Calculated properties

* CoMnB₂ (Pmn2₁, No. 31): r2SCAN+SOC m_orb(Mn) for M ∥ b 0.019 μB, m_orb(Co) for M ∥ b 0.016 μB, m_orb(Mn) for M ∥ c 0.011 μB
* MgCu₂SiS₄ (Pmn2₁, No. 31), Va_Si: HSE (3-/2-) level relative to the valence band maximum 2.08 eV, (3-/2-) level's depth below the conduction band minimum 0.98 eV, (4-/3-) level relative to the valence band maximum 2.44 eV, (4-/3-) level's depth below the conduction band minimum 0.63 eV
* PtYCaSi₃ (Imm2, No. 44): r²SCAN principal EFG component V_zz at the Pt site 46.4 ×10²¹ V/m², asymmetry parameter η of the Pt EFG tensor 0.12
* monoclinic NiP₂, p-type carriers: HSE06+SOC maximum PF/τ at 300 K 17 ×10¹⁰ W/(m K² s), maximum PF/τ at 600 K 56 ×10¹⁰ W/(m K² s), maximum PF/τ at 900 K 94 ×10¹⁰ W/(m K² s)
* MgCa₂Sb₂ (Cmc2₁, No. 36): r2SCAN+SOC (remark: The undoped crystal's own electrons and holes change the coefficient by 10 μV/K or more up to 10¹⁸ per cm³ at 900 K, and the second set's often at heavier doping and lower temperature too. Those values hang on the gap, and on giving electrons and holes the same relaxation time. r2SCAN usually makes a gap too narrow. HSE06 gives these bands a gap of 0.85 eV) electrical conductivity per relaxation time σ/τ of the undoped material at 300 K 1.6e-06 ×10¹⁸ per Ω m s
* ordered AgInTe₁.₅S₀.₅ (C2, No. 5): r2SCAN+rVV10 rms displacement u_rms of Te along [100] at T = 298 K 0.144 Å, rms displacement of Te along the b axis at 298 K 0.137 Å, u_rms,∥c(Te, 298 K) 0.132 Å, rms displacement u_rms of S along [100] at T = 298 K 0.124 Å, rms displacement of S along the b axis at 298 K 0.135 Å, u_rms,∥c(S, 298 K) 0.136 Å
* Mn5Pd4Au (P4/mmm): r2SCAN+SOC magnetocrystalline anisotropy K -0.45 MJ/m³, MCA energy -0.084 meV per magnetic atom
* Ta₇BiO₁₉ (P6̄c2, No. 188), T = 300 K: r²SCAN κ-weighted median phonon group velocity for transport along the most conductive direction 2.8 km/s